First-principles data

| Formula | Symmetry | Functional | Remark | ΔEf [eV per atom] |
|---|---|---|---|---|
| Pt2Ni3AgAl6 | Amm2 | PET-OMat-S (machine-learned potential) | - | -0.6 |
| AuCaMg₃ | I4mm, No. 107 | r2SCAN | - | -0.3 |
| Au₃CuIn₃Ni₃ | P3m1, No. 156 | PBEsol | - | -0.1 |
| W3FeS4 | P-1 | r2SCAN+rVV10 | doubtful: it includes the strain energy of another functional's geometry | -0.5 |